We ran PBE+D3(BJ) on Hf2ZrTiCl16 (space group P1) and found that its average distance from Ti to its 6 nearest neighbors is 2.383 angstrom.
We ran DFT-PBE on monoclinic SnTiHf2O8 (space group P2, No. 3) and found that its average distance from Ti to its 6 nearest neighbors is 1.999 angstrom and its average distance from Sn to its 6 nearest neighbors is 2.083 angstrom.
We ran DFT-PBEsol on orthorhombic Nb2Zr2TiHfN6 (space group Amm2, No. 38) and found that its average distance from Ti to its 6 nearest neighbors is 2.204 angstrom.
We ran DFT-PBEsol on monoclinic SnTiNa4O6 (space group C2, No. 5) and found that its average distance from Ti to its 6 nearest neighbors is 2.000 angstrom and its average distance from Sn to its 6 nearest neighbors is 2.098 angstrom.